{"formula": "InGaZnO4", "sg": "P2/m", "case": "W on In's site next to a vacancy of Ga, Ga and Zn ordered in rows, charge +2, spin 1, on the In site with 6 O at a mean 2.19 Å, about C1 symmetry, nucleus: O with 2 Zn at 1.96 to 1.97 Å and 1 Ga at 2.16 Å, with the most spin", "xc": "DD-PBE0 on HSE06 geometries", "isotropic hyperfine interaction with the oxygen-17 nucleus [MHz]": -24.4, "¹⁷O anisotropic hfi parameter (A∥ − a)/2 [MHz]": -64.7, "quadrupolar coupling constant χ of oxygen-17 [MHz]": -14.6, "net unpaired spin inside the atomic Voronoi polyhedron [electrons]": 0.888}
{"formula": "monoclinic gallium(III) oxide", "case": "Fe-for-Ga substitution, charge 0, spin 5/2, on the Ga site with 6 O at a mean 2.00 Å, about Cs symmetry, nucleus: O with 3 Ga at 1.86 to 2.07 Å and 1 Fe at 2.12 Å, 2.12 Å from the atom with the most spin, mean of 2 alike", "xc": "HSE06", "isotropic hyperfine interaction with the oxygen-17 nucleus [MHz]": -9.30, "¹⁷O anisotropic hfi parameter (A∥ − a)/2 [MHz]": -2.61, "quadrupolar coupling constant χ of oxygen-17 [MHz]": -2.62, "asymmetry of the EFG tensor": 0.42, "net unpaired spin inside the atomic Voronoi polyhedron [electrons]": 0.071, "PAW-sphere s spin population of the atom [electrons]": 0.006}
{"formula": "α-quartz SiO2", "sg": "P3221", "case": "Al on Si's site next to N on O's site, charge 0, spin 1, about C1 symmetry, nucleus: O with 2 Si at 1.59 to 1.62 Å, 2.68 Å from the atom with the most spin", "xc": "PBEsol on HSE06 geometries", "isotropic hyperfine interaction with the oxygen-17 nucleus [MHz]": 0.31, "¹⁷O anisotropic hfi parameter (A∥ − a)/2 [MHz]": -3.72, "quadrupolar coupling constant χ of oxygen-17 [MHz]": -4.89, "net unpaired spin inside the atomic Voronoi polyhedron [electrons]": 0.050}
{"formula": "rutile GeO2", "sg": "P42/mnm", "case": "N on O's site next to a vacancy of O, charge +2, spin 1/2, about C2v symmetry, nucleus: O with 3 Ge at 1.88 to 1.92 Å, 2.58 Å from the atom with the most spin, mean of 4 alike", "xc": "r2SCAN on HSE06 geometries", "remark": "in a test radical the isotropic part was over 25% off the all-electron value", "isotropic hyperfine interaction with the oxygen-17 nucleus [MHz]": -7.84, "¹⁷O anisotropic hfi parameter (A∥ − a)/2 [MHz]": -5.51}
{"formula": "wurtzite zinc oxide", "sg": "P6₃mc, No. 186", "case": "complex formed by a Cu-for-Zn substitution and a Zn monovacancy, charge +1, spin 2, about C1 symmetry, nucleus: O with 3 Zn at 2.00 to 2.02 Å, 3.87 Å from the atom with the most spin", "xc": "PBEsol on HSE06 geometries", "remark": "the ground state is unsure; sensitive to the k-mesh", "isotropic hyperfine interaction with the oxygen-17 nucleus [MHz]": -4.37, "¹⁷O anisotropic hfi parameter (A∥ − a)/2 [MHz]": -14.0, "quadrupolar coupling constant χ of oxygen-17 [MHz]": -2.75, "net unpaired spin inside the atomic Voronoi polyhedron [electrons]": 0.416}
{"formula": "hexagonal lanthana", "sg": "P3̄m1, No. 164", "case": "O monovacancy, charge -1, spin 1/2, on the O site with 6 La at a mean 2.73 Å, about C3v symmetry, nucleus: O with 4 La at 2.35 to 2.45 Å, 4.63 Å from the atom with the most spin, mean of 3 alike", "xc": "r2SCAN on HSE06 geometries", "remark": "this charge is never the stable one; the defect's images may have set the spin's place; in a test radical the isotropic part was over 25% off the all-electron value", "isotropic hyperfine interaction with the oxygen-17 nucleus [MHz]": -1.71, "¹⁷O anisotropic hfi parameter (A∥ − a)/2 [MHz]": -0.20}
{"formula": "monoclinic hafnia", "case": "N-for-O substitution, charge +2, spin 1/2, on the O site with 3 Hf at a mean 2.08 Å, about C1 symmetry, nucleus: O with 3 Hf at 2.06 to 2.15 Å, 2.6 Å from the atom with the most spin", "xc": "HSE06", "isotropic hyperfine interaction with the oxygen-17 nucleus [MHz]": -6.00, "¹⁷O anisotropic hfi parameter (A∥ − a)/2 [MHz]": -5.47, "net unpaired spin inside the atomic Voronoi polyhedron [electrons]": 0.033, "PAW-sphere s spin population of the atom [electrons]": 0.001, "p contribution to the site's PAW-sphere spin magnetisation [electrons]": 0.026}
{"formula": "alpha-aluminum oxide", "sg": "R3̄c, No. 167", "case": "Y-for-Al substitution, charge +1, spin 1/2, about C1 symmetry, nucleus: O with 3 Al at 1.86 to 1.95 Å and 1 Y at 2.14 Å, 2.25 Å from the atom with the most spin", "xc": "HSE06", "isotropic hyperfine interaction with the oxygen-17 nucleus [MHz]": -42.8, "¹⁷O anisotropic hfi parameter (A∥ − a)/2 [MHz]": -33.8, "quadrupolar coupling constant χ of oxygen-17 [MHz]": -2.93, "asymmetry of the EFG tensor": 0.56, "net unpaired spin inside the atomic Voronoi polyhedron [electrons]": 0.195, "PAW-sphere s spin population of the atom [electrons]": 0.007}
{"formula": "sinoite (disilicon dinitride oxide)", "case": "complex formed by a B-for-Si substitution and an O monovacancy, charge 0, spin 1/2, about C1 symmetry, nucleus: O with 2 Si at 1.62 Å, 4.21 Å from the atom with the most spin", "xc": "DD-PBE0 on HSE06 geometries", "isotropic hyperfine interaction with the oxygen-17 nucleus [MHz]": -3.21, "¹⁷O anisotropic hfi parameter (A∥ − a)/2 [MHz]": -0.70, "quadrupolar coupling constant χ of oxygen-17 [MHz]": -5.40, "net unpaired spin inside the atomic Voronoi polyhedron [electrons]": 0.004}
{"formula": "HfZrO4", "sg": "Pc", "case": "Cu on Hf's site, polar orthorhombic phase, Hf and Zr in alternate (001) planes, charge -1, spin 1, about C1 symmetry, nucleus: O with 1 Cu at 2.09 Å, 1 Hf at 2.13 Å and 2 Zr at 2.13 to 2.25 Å, 2.09 Å from the atom with the most spin", "xc": "HSE06", "isotropic hyperfine interaction with the oxygen-17 nucleus [MHz]": -23.4, "¹⁷O anisotropic hfi parameter (A∥ − a)/2 [MHz]": -12.1, "quadrupolar coupling constant χ of oxygen-17 [MHz]": -2.24, "asymmetry of the EFG tensor": 0.46, "net unpaired spin inside the atomic Voronoi polyhedron [electrons]": 0.139, "PAW-sphere s spin population of the atom [electrons]": 0.006}
{"formula": "bixbyite In2O3", "sg": "Ia-3", "case": "vacancy of In next to interstitial H, charge -1, spin 1/2, on the In site with 6 O at a mean 2.19 Å, about C1 symmetry, nucleus: O with 4 In at 2.17 to 2.26 Å, 2.67 Å from the atom with the most spin", "xc": "HSE06", "remark": "this charge is never the stable one", "isotropic hyperfine interaction with the oxygen-17 nucleus [MHz]": -11.4, "¹⁷O anisotropic hfi parameter (A∥ − a)/2 [MHz]": -11.2, "quadrupolar coupling constant χ of oxygen-17 [MHz]": -1.02, "asymmetry of the EFG tensor": 0.78, "net unpaired spin inside the atomic Voronoi polyhedron [electrons]": 0.060, "PAW-sphere s spin population of the atom [electrons]": 0.002}
{"formula": "baddeleyite (zirconium dioxide)", "case": "Ge-for-Zr substitution, charge +1, spin 1/2, about C1 symmetry, nucleus: O with 1 Ge at 1.92 Å and 3 Zr at 2.26 to 2.79 Å, 2.47 Å from the atom with the most spin", "xc": "PBEsol on HSE06 geometries", "isotropic hyperfine interaction with the oxygen-17 nucleus [MHz]": -11.0, "¹⁷O anisotropic hfi parameter (A∥ − a)/2 [MHz]": -19.6, "quadrupolar coupling constant χ of oxygen-17 [MHz]": -4.10, "net unpaired spin inside the atomic Voronoi polyhedron [electrons]": 0.127}